DFT results

HfWSiPd in Pmmm was studied in PBE, where its density of states within about 0.2 eV of the Fermi level equals 0.553 states/eV per atom, its mean Fermi velocity equals 3.319 10⁵ m/s, its shear modulus (Hill average) equals 70.92 GPa, its Young's modulus (Hill average) equals 188.7 GPa, its Poisson's ratio (Hill average) equals 0.330 and its longitudinal speed of sound in a polycrystal equals 4.677 km/s.

HfSeN2S in I-4m2 was studied in r2SCAN, where its density of states within about 0.2 eV of the Fermi level equals 0.514 states/eV per atom.